Task: estimate the hybrid DFT (HSE06) result for an O vacancy in the near-interface region of crystalline monoclinic ZrO2(001) on amorphous SiO2 (interface 2, depth 6.2 Å into a-SiO2, 2 silicon neighbors) (remark: one site in one model; includes a wider rearrangement of the stack; not converged with the cell's size; this method missed its lab check).
Answer: E_t − E_V (+2/0, m-ZrO2) 2.76 eV, E_CBM(monoclinic ZrO2) − ε(+2/0) 2.45 eV, (+2/0) charge transition level above the a-SiO2 VBM 3.37 eV and trap depth below the conduction band of amorphous SiO2, +2/0 transition 4.10 eV